DFT (PBEsol) gives InBi3S2SeTe3 in Imm2 (remark: doubtful: the cell and its end members may not have kept one structure) an energy relative to the composition-weighted average of In4S2SeTe3 and Bi4S2SeTe3 in their Imm2 forms of -3.112 meV per atom.